With DFT (PBE), we obtain for the (112̄0) surface of stumpflite (PtSb) (4.2 Å thick layer) an average nearest-neighbor distance of 2.661 angstrom, a distance between the top and bottom atomic planes of the slab of 2.694 angstrom and a shortest interatomic contact of 2.661 angstrom.

Calculations on the (112̄0) surface of MgHgZn₂O₄ (P3m1, no. 156) (6.7 Å thick layer) with DFT (PBE) yield an average nearest-neighbor distance of 1.955 angstrom, a distance between the top and bottom atomic planes of the slab of 5.718 angstrom and a shortest interatomic contact of 1.860 angstrom.

With DFT (PBEsol), we obtain for the (112̄0) surface of wurtzite gallium antimonide (P6₃mc, no. 186) (8.6 Å thick layer) an average nearest-neighbor distance of 2.626 angstrom, a distance between the top and bottom atomic planes of the slab of 6.969 angstrom and a shortest interatomic contact of 2.609 angstrom.

Calculations on the (0001) surface of C40 NbSi2 (P6422) (8.8 Å film) with DFT (PBE) yield an average nearest-neighbor distance of 2.582 angstrom, a distance between the top and bottom atomic planes of the slab of 6.649 angstrom and a shortest interatomic contact of 2.558 angstrom.

With DFT (PBE), we obtain for the (101̄0) surface of Sn₃PtTe₈ (P3̄m1, no. 164) (11.1 Å thick layer) an average nearest-neighbor distance of 2.875 angstrom, a distance between the top and bottom atomic planes of the slab of 10.90 angstrom and a shortest interatomic contact of 2.699 angstrom.

With DFT (PBEsol), we obtain for the (112̄0) surface of Cd₂NF (R3̄m, no. 166) (5.2 Å thick layer) an average nearest-neighbor distance of 2.251 angstrom, a distance between the top and bottom atomic planes of the slab of 3.348 angstrom and a shortest interatomic contact of 2.165 angstrom.

With DFT (PBEsol), we obtain for the (100) surface of NbWSi₄ (Cmmm, no. 65) (4.6 Å thick layer) an average nearest-neighbor distance of 2.511 angstrom, a distance between the top and bottom atomic planes of the slab of 2.641 angstrom and a shortest interatomic contact of 2.462 angstrom.

With DFT (r2SCAN), we obtain for the (11-20) surface of NbS (P-6m2) (8.2 Å film) an average nearest-neighbor distance of 2.486 angstrom, a distance between the top and bottom atomic planes of the slab of 6.995 angstrom and a shortest interatomic contact of 2.442 angstrom.

With DFT (PBEsol), we obtain for the (101̄0) surface of Ni₂In₃ (P3̄m1, no. 164) (11.3 Å thick layer) an average nearest-neighbor distance of 2.570 angstrom, a distance between the top and bottom atomic planes of the slab of 10.16 angstrom and a shortest interatomic contact of 2.468 angstrom.

Calculations on the (11-20) surface of LiInO2 (R-3m) (7.9 Å film) with DFT (PBEsol) yield an average nearest-neighbor distance of 2.032 angstrom, a distance between the top and bottom atomic planes of the slab of 6.224 angstrom and a shortest interatomic contact of 1.903 angstrom.

Calculations on the (100) surface of HfTiO4 (P-421m) (7.0 Å film) with DFT (LDA) yield an average nearest-neighbor distance of 1.895 angstrom, a distance between the top and bottom atomic planes of the slab of 6.639 angstrom and a shortest interatomic contact of 1.802 angstrom.

With DFT (PBE), we obtain for a film, in (001) orientation, of elemental silver (Ag) (thickness ~10 Å, Au replacing the outermost Ag atoms) an average nearest-neighbor distance of 2.916 angstrom, a vertical distance between the top and bottom atoms of 8.254 angstrom and a minimum distance d_min from a substitution site to any atom in the rest of the slab of 2.911 angstrom.

With DFT (PBE), we obtain for the (112̄0) surface of AgAl (R3̄m, no. 166) (10.4 Å thick layer) an average nearest-neighbor distance of 2.759 angstrom, a distance between the top and bottom atomic planes of the slab of 8.833 angstrom and a shortest interatomic contact of 2.698 angstrom.

Calculations on the (010) surface of Na₂ZnHfO₄ (C2/m, no. 12) (4.7 Å thick layer) with DFT (r2SCAN) yield an average nearest-neighbor distance of 2.041 angstrom, a distance between the top and bottom atomic planes of the slab of 3.655 angstrom and a shortest interatomic contact of 1.898 angstrom.

With DFT (PBEsol), we obtain for the (100) surface of Sc₂InAl₂N₅ (C2/m, no. 12) (17.6 Å thick layer) an average nearest-neighbor distance of 2.056 angstrom, a distance between the top and bottom atomic planes of the slab of 16.53 angstrom and a shortest interatomic contact of 1.851 angstrom.

Calculations on the (001) surface of Al₄GeO₈ (C2/m, no. 12) (22.9 Å thick layer) with DFT (PBE) yield an average nearest-neighbor distance of 1.805 angstrom, a distance between the top and bottom atomic planes of the slab of 22.06 angstrom and a shortest interatomic contact of 1.726 angstrom.

With DFT (LDA), we obtain for the (100) surface of W₃Ge₂Si₄ (C2/m, no. 12) (11.8 Å thick layer) an average nearest-neighbor distance of 2.509 angstrom, a distance between the top and bottom atomic planes of the slab of 11.16 angstrom and a shortest interatomic contact of 2.390 angstrom.

With DFT (PBEsol), we obtain for the (11-20) surface of Ga2AlPAs2 (P3m1) (5.9 Å film) an average nearest-neighbor distance of 2.392 angstrom, a distance between the top and bottom atomic planes of the slab of 4.521 angstrom and a shortest interatomic contact of 2.320 angstrom.

With rev-vdW-DF2, we obtain for a 2D slab of boron phosphide (BP) (Fmm2, no. 42) (3-layer slab) an average nearest-neighbor distance of 1.855 angstrom, a vertical distance between the top and bottom atoms of 7.228 angstrom and an average layer-to-layer distance of 3.608 angstrom.

Calculations on the (110) surface of CsCl-type LaHg (11.1 Å thick layer) with DFT (PBE) yield an average nearest-neighbor distance of 3.307 angstrom, a distance between the top and bottom atomic planes of the slab of 8.252 angstrom and a shortest interatomic contact of 3.248 angstrom.

With DFT (PBE), we obtain for the (11-20) surface of LuF3 (P-3m1) (7.7 Å film) an average nearest-neighbor distance of 2.129 angstrom, a distance between the top and bottom atomic planes of the slab of 6.075 angstrom and a shortest interatomic contact of 2.096 angstrom.

Calculations on the (110) surface of FeCoNi₂B₂ (Fmm2, no. 42) (5.4 Å thick layer) with DFT (PBEsol) yield an average nearest-neighbor distance of 2.015 angstrom, a distance between the top and bottom atomic planes of the slab of 4.548 angstrom and a shortest interatomic contact of 1.947 angstrom.

Calculations on the (112̄0) surface of Ge₂SiC (P3m1, no. 156) (8.8 Å thick layer) with DFT (PBEsol) yield an average nearest-neighbor distance of 2.095 angstrom, a distance between the top and bottom atomic planes of the slab of 8.849 angstrom and a shortest interatomic contact of 1.751 angstrom.

With DFT (PBEsol), we obtain for the (112̄0) surface of Zn₂SSe (R3m, no. 160) (7.8 Å thick layer) an average nearest-neighbor distance of 2.304 angstrom, a distance between the top and bottom atomic planes of the slab of 6.428 angstrom and a shortest interatomic contact of 2.254 angstrom.

Calculations on a sheet of VS2 (P-3m1) (1 layer) with PBE+D3(BJ) yield an average nearest-neighbor distance of 2.338 angstrom, a vertical distance between the top and bottom atoms of 2.955 angstrom and an a-axis lattice constant of 3.137 angstrom.

With DFT (PBE), we obtain for a film, in (101̄1) orientation, of trinickel disulfide (Ni₃S₂) (thickness ~12 Å, Ga replacing the outermost Ni atoms) an average nearest-neighbor distance of 2.298 angstrom, a vertical distance between the top and bottom atoms of 12.26 angstrom and a minimum distance d_min from a substitution site to any atom in the rest of the slab of 2.666 angstrom.

With DFT (PBE), we obtain for the (110) surface of TaNb3 (Fm-3m) (11.7 Å film) an average nearest-neighbor distance of 2.798 angstrom, a distance between the top and bottom atomic planes of the slab of 9.186 angstrom and a shortest interatomic contact of 2.772 angstrom.

With DFT (PBEsol), we obtain for the (112̄0) surface of RuIr (P6̄m2, no. 187) (8.1 Å thick layer) an average nearest-neighbor distance of 2.569 angstrom, a distance between the top and bottom atomic planes of the slab of 6.527 angstrom and a shortest interatomic contact of 2.568 angstrom.

With DFT (PBEsol), we obtain for a (10-10) film of Zr (about 11 Å thick, with Nb for the outermost Zr) an average nearest-neighbor distance of 2.901 angstrom, a vertical distance between the top and bottom atoms of 8.010 angstrom and a minimum distance d_min from a substitution site to any atom in the rest of the slab of 2.825 angstrom.

Calculations on a film, in (100) orientation, of WMoSi₄ (t_film ≈ 8 Å, surface ∥ parent {001}_tet, Ge replacing the outermost Si) with DFT (PBEsol) yield an average nearest-neighbor distance of 2.604 angstrom, a vertical distance between the top and bottom atoms of 6.701 angstrom and a minimum distance d_min from a substitution site to any atom in the rest of the slab of 2.673 angstrom.

Calculations on the (100) surface of D022 titanium trialuminide (7.6 Å thick layer) with DFT (PBEsol) yield an average nearest-neighbor distance of 2.704 angstrom, a distance between the top and bottom atomic planes of the slab of 5.831 angstrom and a shortest interatomic contact of 2.687 angstrom.

Calculations on the (010) surface of IrAgTe4 (P21/c) (9.9 Å film) with DFT (PBEsol) yield an average nearest-neighbor distance of 2.637 angstrom, a distance between the top and bottom atomic planes of the slab of 8.413 angstrom and a shortest interatomic contact of 2.541 angstrom.